Calculated properties

rhombohedral F₆Fe₃O₆Sb₄ (R3m) by HSE06 => max. abs. magnetic moment per Fe atom (within atomic spheres) 3.49 μ_B
Cu2HgI5 (P1) by HSE06 => max. abs. magnetic moment per Cu atom (within atomic spheres) 0.35 μ_B
monoclinic Mn(H₂PO₄)₂·2H₂O (P2₁/c) by HSE06 => max. abs. magnetic moment per Mn atom (within atomic spheres) 4.30 μ_B
monoclinic CuKNaO₇P₂ (P2₁/c) by HSE06 => max. abs. magnetic moment per Cu atom (within atomic spheres) 0.78 μ_B
orthorhombic Fe₂MgO₅ (Cmcm) by HSE06 => max. abs. magnetic moment per Fe atom (within atomic spheres) 3.26 μ_B
monoclinic Bi₂O₆VZn (Cm) by HSE06 => max. abs. magnetic moment per V atom (within atomic spheres) 0.72 μ_B
rhombohedral Br₈Cs₃Mn₂ (R3̄m) by HSE06 => max. abs. magnetic moment per Mn atom (within atomic spheres) 4.25 μ_B
CoMn2O4 (P41) by HSE06 => max. abs. magnetic moment per Mn atom (within atomic spheres) 4.00 μ_B, max. abs. magnetic moment per Co atom (within atomic spheres) 2.59 μ_B
C26H24CuF2N4O8 (P-1) by HSE06 => max. abs. magnetic moment per Cu atom (within atomic spheres) 0.74 μ_B
CaCoF4 (I4/mcm) by HSE06 => max. abs. magnetic moment per Co atom (within atomic spheres) 2.64 μ_B
LiMn2Cr3O8 (R3m) by HSE06 => max. abs. magnetic moment per Mn atom (within atomic spheres) 3.98 μ_B, max. abs. magnetic moment per Cr atom (within atomic spheres) 2.44 μ_B
cubic Ba₄GaNb₃O₁₂ (Im3̄m) by HSE06 => max. abs. magnetic moment per Nb atom (within atomic spheres) 0.32 μ_B
monoclinic O₆PdSr₂Y (P2₁/c) by HSE06 => max. abs. magnetic moment per Pd atom (within atomic spheres) 0.37 μ_B, max. abs. magnetic moment per O atom (within atomic spheres) 0.11 μ_B
monoclinic Ba₂CuF₁₄MgMo₂ (C2/c) by HSE06 => max. abs. magnetic moment per Mo atom (within atomic spheres) 1.70 μ_B, max. abs. magnetic moment per Cu atom (within atomic spheres) 0.81 μ_B
Ag5Al2F12 (C2/m) by HSE06 => max. abs. magnetic moment per Ag atom (within atomic spheres) 0.57 μ_B
CsLaNiBr6 (P312) by HSE06 => max. abs. magnetic moment per Ni atom (within atomic spheres) 1.67 μ_B